Simulation summary

According to GGA-PBE, a (110) slab of RuNiSi2 (about 8 Å thick, with Ir for the outermost Ru) has a N(E) within ~0.2 eV of E_F of 0.482 states/eV per atom.
At the GGA-PBEsol level, the (11-20) surface of GaAlN2 (P3m1) (4.7 Å film) shows a conduction band minimum below the vacuum level of 3.91 eV.